DFT results

[HISS] H-decorated V_O near the interface between amorphous Al2O3 and the (-201) face of β-Ga2O3, at a depth of 5.0 Å in amorphous Al2O3 from interface 1 (remark: one site in one model; shallow levels aren't counted; the passivant doesn't stay bonded at the defect): stable defect charge with Fermi energy at the valence band top of β-Ga2O3 = 3 e, stable charge state q for EF at conduction-band minimum of β-Ga2O3 = 1 e
[TASK] vacant oxygen site near the boundary between amorphous SiO2 and the (010) face of β-phase Ga2O3, within a-SiO2, 1.5 Å beyond interface 1, first shell of 2 Si (remark: one site in one model; shallow levels aren't counted; includes a wider rearrangement of the stack): stable defect charge with Fermi energy at the valence band top of β-Ga2O3 = 2 e, stable charge state q for EF at conduction-band minimum of β-Ga2O3 = 0.00 e